PBEsol on r2SCAN geometries run on K_Nb in a-NbN, avg. over sites (remark: not checked against measurements; a learned potential made the glass; some hops differ from the host atom's; only 2 sites gave a value; sites were chosen for an easy hop of the host's atom) finished: dopant–vacancy pair binding energy, adjacent Nb vacancy, positive if attractive = 0.74 eV